DFT results

baddeleyite-type HfO2, interstitial Cu, total magnetization (μB): 0 for q = +1, 1 for q = 0 by HISS (remark: one charge is never the lowest (negative U); such values missed their lab check) => Franck–Condon relaxation energy in charge state +1 after a vertical transition from charge state 0 1.38 eV, Huang–Rhys factor in charge state +1, starting from the geometry of charge state 0 39, effective mode energy in charge state +1, one-dimensional +1/0 configuration coordinate 31 meV, effective mode energy in charge state 0, one-dimensional +1/0 configuration coordinate 29 meV